Formula; Space group; Case; Theory; Lowest zone-center optical phonon frequency (negative if imaginary) [1/cm]
triclinic C20H10N2; No. 2; 4.5 GPa; r2SCAN+D3(BJ); 63.53
C2H6N4Se2; P21/c; at 1.5 GPa; r2SCAN+D3(BJ); 58.05